- Sr2HfS4 in Pbam: r²SCAN+D3(BJ) (remark: doubtful: it includes the strain energy of another functional's geometry) formation energy from the elements -2.28 eV per atom
- InGa₂N₂As in Imm2, +1.5% (001) biaxial strain, out-of-plane dimension fixed: HSE06 hybrid DFT calculated energy gap 0.00 eV